Computed values

- cubic ZnReHf2 in Fm-3m, (110) face, 4.6 Å thick: DFT-PBEsol E_vac − EF 4.1 eV
- ordered ZrNCl0.5Br0.5, Bi on the Zr site (site 1 of 2) in a sheet, substitution level 1/8: DFT-PBE (remark: doubtful) E_vac − EF 6.5 eV
- orthorhombic ordered Hf0.5Ti0.5Si2 in F222, (110) face, 8.5 Å thick: DFT-PBE E_vac − EF 4.1 eV